formula; space group; system; theory; remark; result
Ti₃Nb₂Al₂ intermetallic; R3̄m, #166; (0001)-oriented surface, 13.3 Å thick layer; GAM; -; vacuum work function 3.05 eV
TaNi4Ga; C2/m; (010) surface, 15.5 Å film; HSE06; doubtful: it includes the strain energy of another functional's geometry; surface energy γ 2.37 J/m²
Ba₃CaRu₂O₉ (barium calcium ruthenium oxide); P6₃/mmc, #194; Ru-site Te (Te_{Ru}), substitution level 1/4; PBEsol; "not the ground state; doubtful"; substitutional energy -0.51 eV
MnFe₂PdNi₂ intermetallic; P4mm, #99; (110)-oriented surface, 3.7 Å thick layer; PBEsol; doubtful; near-EF spin polarization -52.03 %
Ca₂MgSe₃ (calcium magnesium selenide); Immm, #71; -; vdW-DF3-opt1; doubtful; electron band mass 0.42 m_0
Bi2InFeO6; R3; neutral Bi vacancy (site 1 of 2), 30-atom cell; PBEsol+DMFT; -; "maximum dynamically screened moment of a d shell in the paramagnetic state 4.677 Bohr magnetons; highest instantaneous on-site magnetic moment of the d electrons 4.707 Bohr magnetons"
Ni4AuGa3; P4/mmm; neutral Ni vacancy, 32-atom cell, from the pure elements; HSE06; doubtful: it includes the strain energy of another functional's geometry; E_f 0.51 eV
Ca2Cu3O5; Cmmm; (100) surface, 5.8 Å film; WC; -; surface energy γ 1.24 J/m²